Compound & Symmetry & Functional & Result \\
\hline
Ba₂AcAu₃Si₃ & #156 & r2SCAN+rVV10 & spin polarization P of the electric current (P < 0 for minority spin) 0.0 %; root-mean-square Fermi speed ⟨v_F²⟩^(1/2) 5.77 10⁵ m/s; ħω_p (minimum over directions) 0.51 eV; resistivity × mean free path (ρλ) 23.4 10⁻¹⁶ Ω m²; best-axis resistivity scaling figure of merit ρ0 × λ 15.8 10⁻¹⁶ Ω m²; ρλ along the worst axis 650.5 10⁻¹⁶ Ω m² \\
LaH & P42/mmc & r2SCAN+rVV10 & spin polarization P of the electric current (P < 0 for minority spin) 0.0 %; root-mean-square Fermi speed ⟨v_F²⟩^(1/2) 4.34 10⁵ m/s; ħω_p (minimum over directions) 3.54 eV; resistivity × mean free path (ρλ) 15.8 10⁻¹⁶ Ω m²; best-axis resistivity scaling figure of merit ρ0 × λ 14.9 10⁻¹⁶ Ω m²; ρλ along the worst axis 18.0 10⁻¹⁶ Ω m² \\
Nb4NiP & P4/mcc & r2SCAN+rVV10 & spin polarization P of the electric current (P < 0 for minority spin) 0.0 %; root-mean-square Fermi speed ⟨v_F²⟩^(1/2) 2.64 10⁵ m/s; ħω_p (minimum over directions) 2.65 eV; resistivity × mean free path (ρλ) 16.1 10⁻¹⁶ Ω m²; best-axis resistivity scaling figure of merit ρ0 × λ 12.0 10⁻¹⁶ Ω m²; ρλ along the worst axis 19.5 10⁻¹⁶ Ω m² \\
Rh₄Sn₇ & #107 & DFT (r2SCAN) & spin polarization P of the electric current (P < 0 for minority spin) 0.0 %; ħω_p (minimum over directions) 3.31 eV; highest Drude plasma frequency along any direction 4.60 eV; resistivity × mean free path (ρλ) 18.7 10⁻¹⁶ Ω m²; best-axis resistivity scaling figure of merit ρ0 × λ 13.5 10⁻¹⁶ Ω m²; ρλ along the worst axis 23.2 10⁻¹⁶ Ω m² \\
Sc₅Pt₂Bi & #140 & DFT (r2SCAN) & spin polarization P of the electric current (P < 0 for minority spin) 0.0 %; ħω_p (minimum over directions) 1.67 eV; highest Drude plasma frequency along any direction 2.05 eV; resistivity × mean free path (ρλ) 28.6 10⁻¹⁶ Ω m²; best-axis resistivity scaling figure of merit ρ0 × λ 24.5 10⁻¹⁶ Ω m²; ρλ along the worst axis 31.2 10⁻¹⁶ Ω m² \\
ordered MnAs₀.₂₅P₀.₇₅ & #6 & DFT (r2SCAN) & spin polarization P of the electric current (P < 0 for minority spin) 15 %; ħω_p (minimum over directions) 2.00 eV; highest Drude plasma frequency along any direction 2.48 eV; resistivity × mean free path (ρλ) 30.0 10⁻¹⁶ Ω m²; best-axis resistivity scaling figure of merit ρ0 × λ 23.4 10⁻¹⁶ Ω m²; ρλ along the worst axis 35.5 10⁻¹⁶ Ω m² \\
AgO & #142 & DFT (r2SCAN) & spin polarization P of the electric current (P < 0 for minority spin) 0.0 %; ħω_p (minimum over directions) 1.80 eV; highest Drude plasma frequency along any direction 4.25 eV; resistivity × mean free path (ρλ) 20.4 10⁻¹⁶ Ω m²; best-axis resistivity scaling figure of merit ρ0 × λ 10.2 10⁻¹⁶ Ω m²; ρλ along the worst axis 40.9 10⁻¹⁶ Ω m² \\
CaZn & #63 & r2SCAN+rVV10 & spin polarization P of the electric current (P < 0 for minority spin) 0.0 %; root-mean-square Fermi speed ⟨v_F²⟩^(1/2) 5.81 10⁵ m/s; ħω_p (minimum over directions) 3.74 eV; resistivity × mean free path (ρλ) 12.1 10⁻¹⁶ Ω m²; best-axis resistivity scaling figure of merit ρ0 × λ 8.2 10⁻¹⁶ Ω m²; ρλ along the worst axis 20.2 10⁻¹⁶ Ω m² \\
Ra₂Pt₂I & #194 & r2SCAN+rVV10 & spin polarization P of the electric current (P < 0 for minority spin) 14 %; root-mean-square Fermi speed ⟨v_F²⟩^(1/2) 3.36 10⁵ m/s; ħω_p (minimum over directions) 0.48 eV; resistivity × mean free path (ρλ) 35.7 10⁻¹⁶ Ω m²; best-axis resistivity scaling figure of merit ρ0 × λ 24.0 10⁻¹⁶ Ω m²; highest Drude plasma frequency along any direction 2.92 eV \\
Y3Pa2Ir2 & C2 & DFT (r2SCAN) & spin polarization P of the electric current (P < 0 for minority spin) -10 %; ħω_p (minimum over directions) 1.22 eV; highest Drude plasma frequency along any direction 1.43 eV; resistivity × mean free path (ρλ) 37.9 10⁻¹⁶ Ω m²; best-axis resistivity scaling figure of merit ρ0 × λ 31.4 10⁻¹⁶ Ω m²; ρλ along the worst axis 42.5 10⁻¹⁶ Ω m² \\
RbIn₃ & #129 & r2SCAN+rVV10 & spin polarization P of the electric current (P < 0 for minority spin) 0.0 %; root-mean-square Fermi speed ⟨v_F²⟩^(1/2) 6.22 10⁵ m/s; ħω_p (minimum over directions) 1.92 eV; resistivity × mean free path (ρλ) 23.2 10⁻¹⁶ Ω m²; best-axis resistivity scaling figure of merit ρ0 × λ 17.5 10⁻¹⁶ Ω m²; ρλ along the worst axis 65.5 10⁻¹⁶ Ω m² \\
MoAlB₄ & #191 & DFT (r2SCAN) & spin polarization P of the electric current (P < 0 for minority spin) 0.0 %; ħω_p (minimum over directions) 5.63 eV; highest Drude plasma frequency along any direction 6.10 eV; resistivity × mean free path (ρλ) 9.2 10⁻¹⁶ Ω m²; best-axis resistivity scaling figure of merit ρ0 × λ 8.7 10⁻¹⁶ Ω m²; ρλ along the worst axis 9.4 10⁻¹⁶ Ω m² \\
Ti₂InN MAX phase & - & r2SCAN+rVV10 & spin polarization P of the electric current (P < 0 for minority spin) 0.0 %; root-mean-square Fermi speed ⟨v_F²⟩^(1/2) 3.36 10⁵ m/s; ħω_p (minimum over directions) 3.18 eV; resistivity × mean free path (ρλ) 17.4 10⁻¹⁶ Ω m²; best-axis resistivity scaling figure of merit ρ0 × λ 15.5 10⁻¹⁶ Ω m²; ρλ along the worst axis 18.5 10⁻¹⁶ Ω m² \\
ordered V₅Ge₁.₅Si₁.₅ & #42 & r2SCAN+rVV10 & spin polarization P of the electric current (P < 0 for minority spin) 0.0 %; root-mean-square Fermi speed ⟨v_F²⟩^(1/2) 1.88 10⁵ m/s; ħω_p (minimum over directions) 1.67 eV; resistivity × mean free path (ρλ) 30.5 10⁻¹⁶ Ω m²; best-axis resistivity scaling figure of merit ρ0 × λ 26.7 10⁻¹⁶ Ω m²; ρλ along the worst axis 33.5 10⁻¹⁶ Ω m² \\
HfTaC₂ & #129 & r2SCAN+rVV10 & spin polarization P of the electric current (P < 0 for minority spin) 0.0 %; root-mean-square Fermi speed ⟨v_F²⟩^(1/2) 8.02 10⁵ m/s; ħω_p (minimum over directions) 4.59 eV; resistivity × mean free path (ρλ) 13.1 10⁻¹⁶ Ω m²; best-axis resistivity scaling figure of merit ρ0 × λ 11.4 10⁻¹⁶ Ω m²; ρλ along the worst axis 18.7 10⁻¹⁶ Ω m² \\
SrCu₂P₂ & #139 & DFT (r2SCAN) & spin polarization P of the electric current (P < 0 for minority spin) 0.0 %; ħω_p (minimum over directions) 2.46 eV; highest Drude plasma frequency along any direction 2.51 eV; resistivity × mean free path (ρλ) 37.8 10⁻¹⁶ Ω m²; best-axis resistivity scaling figure of merit ρ0 × λ 34.7 10⁻¹⁶ Ω m²; ρλ along the worst axis 39.6 10⁻¹⁶ Ω m² \\
PaPtP & P63/mmc & DFT (r2SCAN) & spin polarization P of the electric current (P < 0 for minority spin) 0.0 %; ħω_p (minimum over directions) 1.01 eV; highest Drude plasma frequency along any direction 2.61 eV; resistivity × mean free path (ρλ) 35.6 10⁻¹⁶ Ω m²; best-axis resistivity scaling figure of merit ρ0 × λ 17.0 10⁻¹⁶ Ω m²; ρλ along the worst axis 78.5 10⁻¹⁶ Ω m² \\
LaRh₃Ga₂ & #191 & r2SCAN+rVV10 & spin polarization P of the electric current (P < 0 for minority spin) 0.0 %; root-mean-square Fermi speed ⟨v_F²⟩^(1/2) 6.01 10⁵ m/s; ħω_p (minimum over directions) 3.38 eV; resistivity × mean free path (ρλ) 11.4 10⁻¹⁶ Ω m²; best-axis resistivity scaling figure of merit ρ0 × λ 5.6 10⁻¹⁶ Ω m²; ρλ along the worst axis 24.3 10⁻¹⁶ Ω m² \\
LaNi2Si2 & I4/mmm & DFT (r2SCAN) & spin polarization P of the electric current (P < 0 for minority spin) 0.0 %; ħω_p (minimum over directions) 4.36 eV; highest Drude plasma frequency along any direction 5.10 eV; resistivity × mean free path (ρλ) 11.5 10⁻¹⁶ Ω m²; best-axis resistivity scaling figure of merit ρ0 × λ 10.4 10⁻¹⁶ Ω m²; ρλ along the worst axis 12.1 10⁻¹⁶ Ω m² \\
BaNiPH & #123 & DFT (r2SCAN) & spin polarization P of the electric current (P < 0 for minority spin) 0.0 %; ħω_p (minimum over directions) 0.09 eV; highest Drude plasma frequency along any direction 4.38 eV; resistivity × mean free path (ρλ) 18.5 10⁻¹⁶ Ω m²; best-axis resistivity scaling figure of merit ρ0 × λ 12.3 10⁻¹⁶ Ω m²; root-mean-square Fermi speed ⟨v_F²⟩^(1/2) 4.24 10⁵ m/s \\
ZrRuSi & P-62m & r2SCAN+rVV10 & spin polarization P of the electric current (P < 0 for minority spin) 0.0 %; root-mean-square Fermi speed ⟨v_F²⟩^(1/2) 4.95 10⁵ m/s; ħω_p (minimum over directions) 2.14 eV; resistivity × mean free path (ρλ) 15.3 10⁻¹⁶ Ω m²; best-axis resistivity scaling figure of merit ρ0 × λ 6.7 10⁻¹⁶ Ω m²; ρλ along the worst axis 42.0 10⁻¹⁶ Ω m² \\
ordered FeGa₀.₅Al₀.₅ & #139 & DFT (r2SCAN) & spin polarization P of the electric current (P < 0 for minority spin) 0.0 %; ħω_p (minimum over directions) 2.99 eV; highest Drude plasma frequency along any direction 3.17 eV; resistivity × mean free path (ρλ) 24.9 10⁻¹⁶ Ω m²; best-axis resistivity scaling figure of merit ρ0 × λ 22.7 10⁻¹⁶ Ω m²; ρλ along the worst axis 31.2 10⁻¹⁶ Ω m² \\
Mg₆NiGa₂ & #189 & DFT (PBE) & spin polarization P of the electric current (P < 0 for minority spin) 0.0 % \\
Rb₃Tl₅ & #15 & r2SCAN+rVV10 & spin polarization P of the electric current (P < 0 for minority spin) 0.0 %; root-mean-square Fermi speed ⟨v_F²⟩^(1/2) 4.12 10⁵ m/s; ħω_p (minimum over directions) 0.93 eV; resistivity × mean free path (ρλ) 67.9 10⁻¹⁶ Ω m²; best-axis resistivity scaling figure of merit ρ0 × λ 31.6 10⁻¹⁶ Ω m²; ρλ along the worst axis 189.6 10⁻¹⁶ Ω m² \\
NaCu₂S₂ & #164 & r2SCAN+rVV10 & spin polarization P of the electric current (P < 0 for minority spin) 0.0 %; root-mean-square Fermi speed ⟨v_F²⟩^(1/2) 2.87 10⁵ m/s; ħω_p (minimum over directions) 1.50 eV; resistivity × mean free path (ρλ) 18.2 10⁻¹⁶ Ω m²; best-axis resistivity scaling figure of merit ρ0 × λ 13.5 10⁻¹⁶ Ω m²; ρλ along the worst axis 62.3 10⁻¹⁶ Ω m² \\
1H-CaAlSi & - & r2SCAN+rVV10 & spin polarization P of the electric current (P < 0 for minority spin) 0.0 %; root-mean-square Fermi speed ⟨v_F²⟩^(1/2) 7.13 10⁵ m/s; ħω_p (minimum over directions) 3.54 eV; resistivity × mean free path (ρλ) 18.9 10⁻¹⁶ Ω m²; best-axis resistivity scaling figure of merit ρ0 × λ 16.4 10⁻¹⁶ Ω m²; ρλ along the worst axis 27.1 10⁻¹⁶ Ω m² \\
Sr3SnGeN2 & P21/m & r2SCAN+rVV10 & spin polarization P of the electric current (P < 0 for minority spin) 0.0 %; root-mean-square Fermi speed ⟨v_F²⟩^(1/2) 4.89 10⁵ m/s; ħω_p (minimum over directions) 0.50 eV; resistivity × mean free path (ρλ) 50.0 10⁻¹⁶ Ω m²; best-axis resistivity scaling figure of merit ρ0 × λ 17.6 10⁻¹⁶ Ω m²; ρλ along the worst axis 975.7 10⁻¹⁶ Ω m² \\
CaPdSb & Pnma & r2SCAN+rVV10 & spin polarization P of the electric current (P < 0 for minority spin) 0.0 %; root-mean-square Fermi speed ⟨v_F²⟩^(1/2) 5.28 10⁵ m/s; ħω_p (minimum over directions) 3.09 eV; resistivity × mean free path (ρλ) 18.7 10⁻¹⁶ Ω m²; best-axis resistivity scaling figure of merit ρ0 × λ 12.1 10⁻¹⁶ Ω m²; ρλ along the worst axis 27.2 10⁻¹⁶ Ω m² \\
CsPd₅SbS₂ & #123 & DFT (PBEsol) & spin polarization P of the electric current (P < 0 for minority spin) 0.0 %; range of the plasma energy ħω_p over all directions (highest minus lowest) 3.36 eV \\
TaNi₂TeSe & #62 & r2SCAN+rVV10 & spin polarization P of the electric current (P < 0 for minority spin) 0.0 %; root-mean-square Fermi speed ⟨v_F²⟩^(1/2) 3.22 10⁵ m/s; ħω_p (minimum over directions) 0.57 eV; resistivity × mean free path (ρλ) 21.7 10⁻¹⁶ Ω m²; best-axis resistivity scaling figure of merit ρ0 × λ 14.3 10⁻¹⁶ Ω m²; ρλ along the worst axis 376.1 10⁻¹⁶ Ω m² \\
BaAuIn₃ & #107 & r2SCAN+rVV10 & spin polarization P of the electric current (P < 0 for minority spin) 0.0 %; root-mean-square Fermi speed ⟨v_F²⟩^(1/2) 8.75 10⁵ m/s; ħω_p (minimum over directions) 4.64 eV; resistivity × mean free path (ρλ) 16.1 10⁻¹⁶ Ω m²; best-axis resistivity scaling figure of merit ρ0 × λ 14.2 10⁻¹⁶ Ω m²; ρλ along the worst axis 21.7 10⁻¹⁶ Ω m² \\
MgHfBi & #129 & DFT (r2SCAN) & spin polarization P of the electric current (P < 0 for minority spin) 0.0 %; ħω_p (minimum over directions) 1.01 eV; highest Drude plasma frequency along any direction 3.69 eV; resistivity × mean free path (ρλ) 32.2 10⁻¹⁶ Ω m²; best-axis resistivity scaling figure of merit ρ0 × λ 22.4 10⁻¹⁶ Ω m²; ρλ along the worst axis 278.0 10⁻¹⁶ Ω m² \\